At the transition-state theory on RPBE//r2SCAN+rVV10 level, the reaction Br* + H* → HBr(g) (recombinative desorption) at two neighbouring rebonded atoms at a step's foot (Si-Br and Si-H) on stepped Si(001)-(2×1) with rebonded SB steps, Cl-terminated except at the reaction site (4.73 nm² cell) (remark: r2SCAN+rVV10 missed its lab check on barriers; the products lie above the transition state; the saddle may be that of another motion) shows a log10 of the rate constant of crossing the barrier in s⁻¹ (400 °C) of -5.9, a log10 of the rate constant of crossing the barrier in s⁻¹ (600 °C) of -1.3, a log10 of the rate constant of crossing the barrier in s⁻¹ (800 °C) of 1.6 and a log10 of the rate constant of crossing the barrier in s⁻¹ (1000 °C) of 3.6.